[r²SCAN] Fe4ZrSi3 (P4/mmm, tetragonal): energy of formation = -0.3 eV/atom
[HISS] Zr3Pt4As4 (I-42m, tetragonal): calculated smallest direct gap = 1.297 eV, hole mass (harmonic mean over directions) = 0.304 m_e
[r2SCAN+D4] SrMgS2 (P4/mmm, tetragonal): volume = 23 Å³/atom
[MACE-MPA-0 (machine-learned potential)] Mg2CdZn3O6 (P3m1, trigonal): shear modulus (Hill average) = 64.76 GPa, Young's modulus (Hill average) = 170.8 GPa, elastic constant C11 = 255.3 GPa, elastic constant C12 = 111.9 GPa, elastic constant C13 = 100.5 GPa, elastic constant C33 = 280.5 GPa